Computed values

With r²SCAN ΔSCF on r²SCAN+rVV10 geometries, we obtain for a surface Ir atom (bonded to 9 Ir, and to S of the adsorbate; 0.1 Å above the adsorbate-free surface's top heavy atom) beside intact adsorbed MeSH on adsorbate-free Ir(111) (surface coverage 0.98 nm⁻²) (remark: its lab check passed, but had no case like this) an Ir 4f7/2 core-level binding energy relative to EF (calibrated against one experimental peak) of 60.70 eV, an Ir 4f7/2 chemical shift referenced to the substrate's own Ir 4f7/2 line of -0.11 eV, an initial-state part of BE(Ir 4f7/2) − BE(substrate Ir 4f7/2) of -0.27 eV and an Ir 4f7/2 final-state shift vs. the substrate line of 0.16 eV. Calculations on an O atom (bonded to 2 In and 2 Zn at 1.88 to 2.27 Å) in low-density non-crystalline InGaZnO₄ (mass density 5.24 g/cm³) (non-defective cell, melt-quench realization 5) with r2SCAN meta-GGA (remark: such values missed their lab check; a learned potential made the glass) yield a ¹⁷O NMR quadrupolar coupling parameter C_Q of -0.72 MHz and an electric field gradient asymmetry parameter of 0.88. Calculations on an O atom (bonded to 3 In at 2.04 to 2.06 Å) in am-In₂O₃ (non-defective cell, melt-quench realization 2) with LAK on r²SCAN geometries (remark: such values missed their lab check; a learned potential made the glass) yield a ¹⁷O NMR quadrupolar coupling parameter C_Q of 4.86 MHz. With PBE0-D3(BJ)/SMD//B3LYP-D4, we obtain for the aqueous cleavage of the Si-Si bond of Si(OH)-Si at a corner of a ten-atom cage cut from silicon and capped with H, as on a (111) face (a cluster model of silicon) by HF (3 additional explicit water molecules, 1 M etchant, associative mechanism) (remark: this method missed its lab check; the change with temperature is unreliable; rough, as its top isn't a saddle) a log10 k (Eyring, per bond, k in s⁻¹, 80 °C, 1 M etchant) of -2.3. With r²SCAN with HSE06 band edges + a hydrogenic model with r²SCAN's band mass, we obtain for interstitial Li (Liᵢ) in rutile stannic oxide (at the chemical-potential limit giving the lowest formation energy, Δμ(Li) = -1.98 eV (elemental reference)) (remark: a lower state may be missing; not checked against measurements) a ΔEf(q = 0) with the Fermi energy at the VBM of 0.39 eV. With harmonic transition-state theory on r²SCAN+rVV10//rev-vdW-DF2, we obtain for the reaction CH3CHC* → CH2CHC* + H* on Al/Sc-terminated Al3Sc(111) (remark: the same calculation in rev-vdW-DF2 missed its lab check on barriers) a decadic logarithm of the forward rate coefficient in s⁻¹ at 200 °C of 5.2, a decadic logarithm of the forward rate coefficient in s⁻¹ at 300 °C of 6.4, a decadic logarithm of the forward rate coefficient in s⁻¹ at 400 °C of 7.2 and a log10(k_rev/s⁻¹) at 300 °C, per site at unit coverages of 8.2. With TASK, we obtain for defect complex V_O + 2 H near the heterointerface of an amorphous Al₂O₃ film on amorphous In₃GaZn₂O₈ (in the amorphous In₃GaZn₂O₈, 2.6 Å away from interface 1) (remark: one site in one model; a metastable level in HSE06; the glass itself may hold the carrier; the passivant doesn't stay bonded at the defect; the defect moves or rebonds away from this site; includes a wider rearrangement of the stack; an unsure charge correction; the same calculation in HSE06 missed its lab check) a defect level (+4/+3) above EV of a-In₃GaZn₂O₈ of 0.37 eV. Calculations on a cluster of 2 Ir atoms on the bare IrO₂(110) surface (most stable structure located, not reacted with the substrate) with r²SCAN+rVV10 (remark: this method missed its lab check; may include a change of the surface itself; the thin slab distorts) yield a cluster binding energy per atom vs. separated adatoms on the surface (positive = bound) of 0.99 eV and an E_(N−1) + E1 − EN (adsorbed clusters and isolated adatom) of 1.98 eV. Calculations on dissociative electron attachment to gas-phase RuH₂F yielding RuH₂⁻ + F with PBE0-D3(BJ)//ωB97X-D3(BJ) (remark: not checked against measurements; a species has a lower, rearranged form) yield an Eth (thermochemical, 0 K) of 3.19 eV. Calculations on SiF₂I₂(ads) on CoSi₂(111) with Si termination with rev-vdW-DF2 yield a d(F–Si) in the adsorbate of 1.59 Å and a max. Si-I bond length (adsorbate) of 2.43 Å. With HSE06 hybrid DFT, we obtain for a Si dangling bond (backed by two Si and one O) near the interface of SiO2 on Si(001) under 1.5% biaxial compression (distance from interface 2 into the Si: 0.8 Å) (remark: one site in one model; one charge is only metastable; this method failed its lab check) a vertical charge transition level above the Si VBM (charge -1 → 0) of 0.79 eV, a relaxation energy after the vertical transition from charge -1 to 0 of 0.36 eV and a mass-weighted atomic displacement on charge capture or emission, ΔQ (0/-1) of 6.2 amu^½ Å. With rev-vdW-DF2//r²SCAN+rVV10, we obtain for the reaction [C5H14NSi]* + MoO2Cl2 → Cl* + [C5H14NSi]MoO2Cl* at a full inhibitor layer of (dimethylamino)trimethylsilane (bound by SiMe3(NMe2) → SiC5H14N* + ½ H2; 1.8 per nm²) on clean platinum (111) surface (1.67 nm² surface unit cell) (remark: not checked against measurements; the top may be a constrained point on the way into the layer) a ΔE‡ relative to the separated reactants of -0.05 eV.